DFT results

At the MS-PBEl level, TaSr6O8 (Fm-3m) (-3% biaxial strain in the (001) plane) shows a density of states N(E) averaged over approximately E_F ± 0.4 eV of 0.295 states/eV per atom, a strain energy per atom of 16.94 meV per atom and an avg. in-plane stress (+ = tension) of -5.080 GPa. At the PBEsol level, Zn2NiIr2OsTa2 (C222) (P-4m2 order) shows a density of states N(E) averaged over approximately E_F ± 0.4 eV of 0.450 states/eV per atom. At the r²SCAN level, GaCoFeV (F-43m) (remark: doubtful) shows a density of states N(E) averaged over approximately E_F ± 0.4 eV of 0.660 states/eV per atom, a spin polarization ratio near the Fermi energy of 41.09 % and a largest local magnetic moment (spin contribution) of 1.083 μB. According to r²SCAN, Ta8V3CrIr4 (Pm-3m) has a density of states N(E) averaged over approximately E_F ± 0.4 eV of 0.575 states/eV per atom. At the r²SCAN+SOC level, Bi3Ba6N2 (I4/mmm) (+2% uniaxial strain along [110]) shows a density of states N(E) averaged over approximately E_F ± 0.4 eV of 1.035 states/eV per atom. According to r²SCAN, Fe2Ti2Zr2As3 (Imm2) has a density of states N(E) averaged over approximately E_F ± 0.4 eV of 0.602 states/eV per atom, a spin polarization ratio near the Fermi energy of -29.41 %, a largest local magnetic moment (spin contribution) of 2.379 μB and a ΔE vs. Amm2 order of -89.79 meV per atom. According to PBEsol, MnGaSn (I4/mmm) (spins alternating (110) planes) has a density of states N(E) averaged over approximately E_F ± 0.4 eV of 0.720 states/eV per atom, a largest local magnetic moment (spin contribution) of 2.066 μB and an energy difference ΔE with respect to the ferromagnetically initialised state of 54.44 meV per Mn atom. At the WC level, Pb4Mn (Fmmm) (remark: not the ground state) shows a density of states N(E) averaged over approximately E_F ± 0.4 eV of 0.628 states/eV per atom and a largest local magnetic moment (spin contribution) of 3.390 μB. At the MVS level, Hf5Ge3 (P63/mcm) shows a density of states N(E) averaged over approximately E_F ± 0.4 eV of 0.436 states/eV per atom. According to PBEsol, HfTiCr4 (Pmma) (-4.5% uniaxial strain along [100]) has a density of states N(E) averaged over approximately E_F ± 0.4 eV of 0.711 states/eV per atom, a strain energy per atom of 17.32 meV per atom and a tension-positive uniaxial stress of -8.935 GPa. According to vdW-DF-C09, Sn4Ge7C5 (Pm) has a density of states N(E) averaged over approximately E_F ± 0.4 eV of 0.270 states/eV per atom. At the optB88-vdW level, ordered Ta0.5Nb0.5C (Pm) shows a density of states N(E) averaged over approximately E_F ± 0.4 eV of 0.343 states/eV per atom. At the HSE06 level, NbHf4S8Te2 (P3m1) (-1% uniaxial strain along [11-20]) shows a density of states N(E) averaged over approximately E_F ± 0.4 eV of 0.246 states/eV per atom. At the LDA level, InCuAg (P-6m2) shows a density of states N(E) averaged over approximately E_F ± 0.4 eV of 0.247 states/eV per atom. According to PBEsol, ordered Hf1.5Zr3Ti1.5FeSe2 (P31m) has a density of states N(E) averaged over approximately E_F ± 0.4 eV of 0.804 states/eV per atom. At the LDA level, CrSe (Cmcm) shows a density of states N(E) averaged over approximately E_F ± 0.4 eV of 0.572 states/eV per atom, a spin polarization ratio near the Fermi energy of 49.13 % and a largest local magnetic moment (spin contribution) of 3.676 μB. In the lab, CrSe (phase not stated) shows an ordered moment of 2.9 μB (for Cr, in the basal plane, only the component perpendicular to c; non-collinear umbrella structure, total moment is larger, neutron diffraction). At the rVV10 level, Sn2GeTeSe3 (P1) (P1 order with 46% unlike pairs) shows a density of states N(E) averaged over approximately E_F ± 0.4 eV of 0.359 states/eV per atom. According to rVV10, ordered TiTaTe0.25Se0.75 (I4mm) has a density of states N(E) averaged over approximately E_F ± 0.4 eV of 0.666 states/eV per atom, a Hill shear modulus of 38.05 GPa, a Hill Young's modulus E_H of 95.40 GPa, a C13 of 25.24 GPa, a C33 of 60.44 GPa and a C44 of 20.14 GPa. According to WC, Pd5Ni5Nb2 (Pmmm) has a density of states N(E) averaged over approximately E_F ± 0.4 eV of 0.840 states/eV per atom. According to PBEsol, RuCrMo2N4 (P-3m1) (P-3m1 order with 18% unlike pairs) has a density of states N(E) averaged over approximately E_F ± 0.4 eV of 0.661 states/eV per atom. According to PBEsol, Sn3Pd (Cmce) (+3% biaxial strain in the (100) plane) has a density of states N(E) averaged over approximately E_F ± 0.4 eV of 0.384 states/eV per atom and an avg. in-plane stress (+ = tension) of 4.253 GPa. According to HSE06, CoNiAl12 (P-1) has a density of states N(E) averaged over approximately E_F ± 0.4 eV of 0.307 states/eV per atom. At the optPBE-vdW level, Al3RuHf2 (P6_3/mmc) shows a density of states N(E) averaged over approximately E_F ± 0.4 eV of 0.768 states/eV per atom. According to PBEsol, Ag2CrO2 (P-3m1) (spins 120° spiral) has a density of states N(E) averaged over approximately E_F ± 0.4 eV of 0.500 states/eV per atom and a largest local magnetic moment (spin contribution) of 2.404 μB.